DFT results

gaseous Ga(NEt2), name: (diethylamido)gallium by ωB97M-V without VV10//ωB97X-D3(BJ) (remark: not checked against measurements) -> rotationally averaged electronic polarisability in the static limit 14.3 Å3
Hf0.5Zr0.5O2 with the monoclinic P21/c structure, Sc acceptors on 6.25% of the cation sublattice, O-site vacancies (1.56%) providing charge compensation, clamped to the polar phase's (001) plane at -1% biaxial strain, in its own lowest orientation, one quasi-random Hf15Zr15Sc2O63 cell by PBEsol (remark: not checked against measurements) -> mean static k value at fixed strain 18.6, zero-frequency out-of-plane permittivity, strain-clamped, with the long axis along the film normal and an in-plane twofold axis 16.0, mean optical dielectric constant 5.11, lowest principal static dielectric constant at constant strain 15.7, intermediate principal component of the static permittivity tensor (clamped) 19.7, largest principal static dielectric constant at fixed strain 20.4